| Compound | Case | Theory | Remark | Result |
|---|---|---|---|---|
| o-HfO₂ (Pca2₁, polar) | ε_biax = +2%, (011) film, monodomain, axes: 1 long, 3 along P (P = 0 in fluorite) | r2SCAN | not checked against measurements | C11 247 GPa; C22 380 GPa; C33 380 GPa; C23 112 GPa; C13 54 GPa; C12 89 GPa |
| wurtzite-structure GaN containing 25 at.% magnesium and 25 at.% germanium relative to total cations | no applied stress, one SQS realization with cell contents Ga₂₄Mg₁₂Ge₁₂N₄₈, uniformly poled (one domain) | HSE06 | not checked against measurements | C11 317 GPa; C12 119 GPa; C13 93 GPa; C33 332 GPa; C44 91 GPa |
| wurtzite-structure AlN containing 16.7 at.% magnesium and 16.7 at.% titanium relative to total cations | (0001) film, -3% biaxial strain, one Al₃₂Mg₈Ti₈N₄₈ SQS, single-domain | LDA | not checked against measurements | C11 360 GPa; C12 173 GPa; C13 132 GPa; C33 336 GPa; C44 79 GPa |
| Lu-doped polar orthorhombic HfO₂ (Pca2₁) with Lu on 6.25% of cation sites and charge-compensating vacancies on 1.56% of O sites | zero stress, single Hf₃₀Lu₂O₆₃ SQS, single domain, axis 1 ∥ long axis, axis 3 ∥ P (fluorite reference) | HSE06 | not checked against measurements | C11 365 GPa; C22 406 GPa; C33 405 GPa; C23 131 GPa; C13 107 GPa; C12 142 GPa |
| wurtzite AlN with Li on 4.17% of the cation sites and Ti on 8.33% of the cation sites | stress-free, one quasi-random Al42Ti4Li2N48 cell, single domain | LDA | not checked against measurements | C11 357 GPa; C12 140 GPa; C13 120 GPa; C33 309 GPa; C44 106 GPa |
| wurtzite GaN with Lu on 33.3% of the cation sites | (0001) film at 0% biaxial strain, one quasi-random Ga32Lu16N48 cell, single domain | r2SCAN | not checked against measurements | C11 259 GPa; C12 130 GPa; C13 118 GPa; C33 225 GPa; C44 71 GPa |
| Al-doped polar orthorhombic ZrO₂ (Pca2₁) with Al on 6.25% of cation sites and charge-compensating vacancies on 1.56% of O sites | (111) film, -1% biaxial strain, Zr₃₀Al₂O₆₃ SQS cell, single domain, axis 1 = long axis, axis 3 ∥ P (fluorite reference) | PBEsol | not checked against measurements | C11 331 GPa; C22 376 GPa; C33 377 GPa; C23 128 GPa; C13 118 GPa; C12 141 GPa |
| wurtzite GaN with Sc on 25% of the cation sites | (0001) film at +3% biaxial strain, one quasi-random Ga36Sc12N48 cell, single domain | r²SCAN+rVV10 | not checked against measurements | C11 268 GPa; C12 113 GPa; C13 108 GPa; C33 210 GPa; C44 93 GPa |
| o-Hf₀.₅Zr₀.₅O₂ (Pca2₁, polar) | (001) film, -1% biaxial strain, Hf₁₆Zr₁₆O₆₄ SQS cell, single domain, axis 1 = long axis, axis 3 ∥ P (fluorite reference) | PBEsol | not checked against measurements | C11 419 GPa; C22 394 GPa; C33 393 GPa; C23 139 GPa; C13 131 GPa; C12 176 GPa |
| wurtzite-structure GaN containing 16.7 at.% calcium and 16.7 at.% hafnium relative to total cations | no applied stress, one SQS realization with cell contents Ga₃₂Ca₈Hf₈N₄₈, uniformly poled (one domain) | LDA | not checked against measurements | C11 250 GPa; C12 130 GPa; C13 118 GPa; C33 221 GPa; C44 65 GPa |
| Gd-doped polar orthorhombic Hf₀.₅Zr₀.₅O₂ (Pca2₁) with Gd on 18.8% of cation sites and charge-compensating vacancies on 4.69% of O sites | zero stress, single Hf₁₃Zr₁₃Gd₆O₆₁ SQS, single domain, axis 1 ∥ long axis, axis 3 ∥ P (fluorite reference) | r²SCAN+rVV10 | not checked against measurements; the polar phase is strongly distorted; a more distorted form of the stress-free polar phase is lower | C11 316 GPa; C22 374 GPa; C33 360 GPa; C23 133 GPa; C13 107 GPa; C12 136 GPa |
| wurtzite Al0.67Sc0.33N with La on 4.17% of the cation sites | stress-free, one quasi-random Al30Sc16La2N48 cell, single domain | LDA | not checked against measurements | C11 283 GPa; C12 151 GPa; C13 134 GPa; C33 189 GPa; C44 91 GPa |
| Lu-substituted wurtzite GaN (16.7% cation-site substitution) | (0001) film, -3% biaxial strain, one Ga₄₀Lu₈N₄₈ SQS, single-domain | r2SCAN | not checked against measurements | C11 335 GPa; C12 163 GPa; C13 124 GPa; C33 356 GPa; C44 69 GPa |
| wurtzite ZnO with Li on 25% of the cation sites and Al on 25% of the cation sites | stress-free, one quasi-random Zn24Li12Al12O48 cell, single domain | r²SCAN+rVV10 | not checked against measurements | C11 176 GPa; C12 89 GPa; C13 81 GPa; C33 180 GPa; C44 43 GPa |
| Y,Ta-codoped polar orthorhombic ZrO₂ (Pca2₁) with 12.5% Y and 12.5% Ta on the cation sites | zero stress, single Zr₂₄Y₄Ta₄O₆₄ SQS, single domain, axis 1 ∥ long axis, axis 3 ∥ P (fluorite reference) | r²SCAN+rVV10 | not checked against measurements | C11 339 GPa; C22 372 GPa; C33 353 GPa; C23 121 GPa; C13 99 GPa; C12 133 GPa |
| Ba-doped polar orthorhombic HfO₂ (Pca2₁) with Ba on 3.12% of cation sites and charge-compensating vacancies on 1.56% of O sites | (001) film, +2% biaxial strain, Hf₃₁BaO₆₃ SQS cell, single domain, axis 1 = long axis, axis 3 ∥ P (fluorite reference) | PBEsol | not checked against measurements | C11 236 GPa; C22 335 GPa; C33 331 GPa; C23 99 GPa; C13 66 GPa; C12 68 GPa |